Calculated properties

A neutral missing Au atom in Ag2AuVS4 (I-42m) (32-atom supercell, elemental reference states) was studied in PET-OMat-S (machine-learned potential), where its defect formation energy equals 0.2 eV.

Within SevenNet-l3i5 (machine-learned potential), TaNb8 (100) (I4/mmm) (19.6 Å thin film) is found to have a surface energy of 2.2 J/m^2.

Ba3Ru2O7 (I4/mmm) was studied in HSE06, where its formation energy from the elements equals -2.0 eV per atom.

La2PtGa (P21/m) was studied in optB88-vdW, where its N(E) within ~0.4 eV of EF equals 0.927 states/eV per atom.

TiVC2 (11-20) (P63/mmc) (4.5 Å thin film) was studied in HSE06 (remark: doubtful: the cells may be in different spin or electronic states, so their differences needn't come from the stated change), where its N(E) within ~0.2 eV of EF equals 0.340 states/eV per atom.

Sc5SbAs3S (Imm2) was studied in r2SCAN, where its N(E) within ~0.4 eV of EF equals 0.235 states/eV per atom and its enthalpy of mixing ΔH_mix from the Immm end members Sc5As4S and Sc5Sb4S equals 23.26 meV per atom.

AgCuSnTe3 (P21/m) was studied in PET-OMat-S (machine-learned potential), where its G_VRH equals 14.65 GPa, its Young's modulus (Voigt–Reuss–Hill average) equals 38.91 GPa, its Poisson's ratio (Voigt–Reuss–Hill average) equals 0.328, its vL (polycrystal) equals 2.898 km/s, its aggregate shear-wave velocity VS equals 1.465 km/s and its Debye temperature (elastic) equals 162.4 K.

Within HSE06, a film with its surfaces parallel to the (110) planes of Ti4CuZn (thickness ≈ 10 Å, Ni substituted for the outermost Cu) (remark: doubtful: the cells may be in different spin or electronic states, so their differences needn't come from the stated change) is found to have a work function Φ of 3.9 eV.

Cd4ZnSTeSe3 (C2) was studied in r2SCAN, where its orientationally averaged effective hole mass (harmonic average) equals 0.274 mₑ and its enthalpy of mixing ΔH_mix from the Imm2 end members Cd4ZnSTe4 and Cd4ZnSSe4 equals 5.613 meV per atom.

Ni2In3 (P-3m1) was studied in OFR2, where its N(E) within ~0.4 eV of EF equals 0.345 states/eV per atom.

Within rVV10, Ca2Co4Ge3P (P4mm) (remark: doubtful: it includes the strain energy of another functional's geometry) is found to have a formation energy from the elements of -0.5 eV per atom.

A neutral Hf antisite on the Ca site (site 1 of 2) in Ca2HfZrSb4 (P2/m) (calculated in a cell of 32 atoms) was studied in r2SCAN, where its average outward movement of the atoms coordinating the defect site equals -0.138 Å and its maximum host-atom displacement equals 0.148 Å.